Computed values

According to PBE0-D3(BJ)/SMD//B3LYP-D4 with no outer waters and a literature proton hydration energy, the aqueous half-reaction [Ru(C2H7NO)(H2O)4]³⁺ + e⁻ ⇌ [Ru(C2H7NO)(H2O)4]²⁺ (ligand, in any protonation state: ethanolamine) (remark: the same calculation in ωB97M-V/SMD missed its lab check; the method's mean absolute error on like measurements is 0.38 V) has a standard reduction potential vs SHE of 0.59 V.
At the HSE06 hybrid DFT level, the Cu(i) defect in monoclinic HfO2 (P2_1/c) (in the lowest form on its migration path) (remark: a rival form or path lies close; the supercell may bias an open shell's anisotropy; not checked against measurements) shows a lowest principal value of the elastic dipole (positive if it expands the crystal) (charge +2, Fermi level at the valence band top) of 2.1 eV, a middle principal value of the elastic dipole (positive if it expands the crystal) (charge +2, Fermi level at the valence band top) of 9.9 eV and a highest principal value of the elastic dipole (positive if it expands the crystal) (charge +2, Fermi level at the valence band top) of 14.6 eV.
According to LAK + Boltzmann transport with a constant relaxation time, ZrIrSn (P-62c) (r2SCAN structure) (remark: the same calculation in r2SCAN missed its lab check on Hall coefficients for a constant mean free path; so anisotropic that a polycrystal's value can lie far from the mean) has an ordinary weak-field Hall coefficient at 295 K (negative if electron-like) (field along a) of 0.303 ×10⁻¹⁰ m³/C, an ordinary weak-field Hall coefficient at 295 K (negative if electron-like) (field along c) of -6.91 ×10⁻¹⁰ m³/C and an ordinary weak-field Hall coefficient at 295 K (negative if electron-like) (averaged over directions) of -2.10 ×10⁻¹⁰ m³/C.
According to CCSD(T)//PBE0-D3(BJ), the gas-phase reaction NiCl2(PH3) → NiCl2 + PH3 (remark: a ground state's spin is unsure; the program warned about an electronic state) has a bond dissociation enthalpy at 298 K of 90.3 kJ/mol.
At the r²SCAN-D4//ωB97X-D3(BJ) level, gaseous CoCl (name: cobalt monochloride) (remark: not checked against measurements; not a one-electron transition, so may not be a spectrum's first strong band) shows a vertical ionization energy of 8.72 eV.
According to transition-state theory on rev-vdW-DF2//r²SCAN+rVV10, the reaction [C6H13S]* + Ru(tmm)(CO)3 → [C6H13S]Ru(tmm)(CO)2* + CO (Ru(tmm)(CO)3 = tricarbonyl(trimethylenemethane)ruthenium) at a full inhibitor layer of hexanethiol (bound by HexSH → C6H13S* + ½ H2; 5.6 per nm²) on pristine TiN(100) (1.78 nm² cell, gas at 10 Pa) (remark: not checked against measurements; from a constrained structure, not a true saddle; its electronic state is in doubt; the final products' energy is unknown; with estimated vibrations) has a log10 of the net rate per site in s⁻¹, ignoring competing reactions (150 °C) of -82.3, a log10 of the net rate per site in s⁻¹, ignoring competing reactions (250 °C) of -67.0 and a log10 of the net rate per site in s⁻¹, ignoring competing reactions (350 °C) of -56.6.
According to r²SCAN+rVV10, AlMe3 adsorbed on bare amorphous InGaZnO4 (coverage 0.86 per nm², intact) (remark: one small patch, and a learned potential made the glass; at best metastable, as a reacted form is lower in r2SCAN+rVV10) has a shortest bond from adsorbate C to surface In of 2.44 Å, a shortest bond from adsorbate Al to surface O of 1.80 Å, a largest change in Al-C bond length on adsorption of 0.154 Å and a largest change in C-H bond length on adsorption of 0.011 Å.
At the rev-vdW-DF2 level, the reaction Co(iPr-amd)2* + H* → Co(iPr-amd)* + HiPr-amd* on Co(0001) (HiPr-amd: N,N'-diisopropylacetamidine, iPr-amd: N,N'-diisopropylacetamidinate) (remark: this method puts whole depositions too far uphill) shows a reaction energy (each species adsorbed separately) of -0.19 eV.